compound	space group	case	functional	remark	result
HfZrSn2Se8	-	sheet, uniaxial Δa/a0 = -1.2%, with a the shortest lattice vector	LDA	doubtful	energy relative to the unstrained cell 0.326 meV/atom
Al2PAs	P3m1, No. 156	under uniaxial strain of +1.5% in the [11-20] direction	LDA	-	energy relative to the unstrained cell 1.720 meV/atom; uniaxial stress, positive in tension 1.724 GPa
Zn2Al5	C2/m, No. 12	under biaxial strain of -3% in the (001) plane	MACE-MPA-0 (machine-learned potential)	-	energy relative to the unstrained cell 8.863 meV/atom; mean in-plane stress, positive in tension -3.095 GPa
MgZnAl4O8	F-43m	-3% uniaxial strain along [001]	PBE	-	energy relative to the unstrained cell 4.603 meV/atom; uniaxial stress, positive in tension -4.727 GPa